With PET-MAD-S 1.6 (machine-learned potential), we obtain for NiSnSe (P213, #198) (-2% biaxial strain in the (111) plane) a strain-induced change in total energy of 8.691 meV atom⁻¹ and an average in-plane normal stress (+ tensile, − compressive) of -3.857 GPa. With DFT-LDA, we obtain for TaPtS4 (P2/m, #10) (at 3 GPa) a V/N of 17.5 A^3/atom. Calculations on PbB2SiO6 (R-3, #148) with DFT (PBEsol) yield a V/N of 10.4 A^3/atom. Calculations on Fe5Co2Ni3 (P4/mmm, #123) with MACE-MPA-0 (machine-learned potential) yield a bulk modulus K of 156 GPa. Calculations on V2Si (P63/mmc) with MACE-MPA-0 (machine-learned potential) yield a ΔHf of -0.39 eV/atom. With HSEsol, we obtain for MgHg2S2Se (P3m1) a calculated band gap Eg of 0.68 eV. With DFT (PBEsol), we obtain for VN (P63/mmc) (at 9 GPa) a density of states at the Fermi level of 0.482 states/eV per atom and a ΔH relative to the NaCl-type structure of -93.17 meV atom⁻¹. With optB88-vdW, we obtain for SnPtS4 (C2/m, #12) (+3% biaxial strain in the (001) plane) a me* of 0.46 m₀.